* monoclinic HfO$_{2}$(001) film on an amorphous SiO$_{2}$ substrate, O vacancy (charge 0; 0.2 Å into the monoclinic HfO2 from the interface; nearest its centre are Si at 1.4 Å, O at 1.9 Å and Hf at 2.2 Å) in a stack: PBEsol on HSE06 geometries (remark: atoms' shifts narrowly missed their lab check; one small model of the interface) initial-state O 1s binding-energy shift caused by the defect (one atom 3.4 Å from the defect's centre, the higher in value of 2 sorts there) 0.05 eV, initial-state Hf 4f binding-energy shift caused by the defect (one atom 3.6 Å from the defect's centre) 0.12 eV, initial-state Si 2p binding-energy shift caused by the defect (one atom 3.6 Å from the defect's centre) -0.09 eV, initial-state O 1s binding-energy shift caused by the defect (one atom 3.7 Å from the defect's centre, the lower in value of 2 sorts there) -0.10 eV, initial-state O 1s binding-energy shift caused by the defect (one atom 3.7 Å from the defect's centre, the higher in value of 2 sorts there) 0.14 eV